At the LAK ΔSCF on r2SCAN geometries level, an In atom (with a share of the trapped electrons; neighbours O at 2.10, 2.36, 2.55 and 2.60 Å; nearest metal In at 3.32 Å; 1.81 Å from the defect) at an O vacancy (charge 0; the missing O was bonded to 3 In; nearest metals In at 1.8 Å, In at 2.3 Å, In at 2.3 Å, Ga at 3.6 Å and Zn at 3.6 Å) in a-InGaZnO$_{4}$ (low density, 5.53 g/cc) (remark: not checked against measurements; a learned potential made the glass) shows a core-level In 3d binding-energy shift (relative to its element's mean in the defect-free film) of -0.62 eV.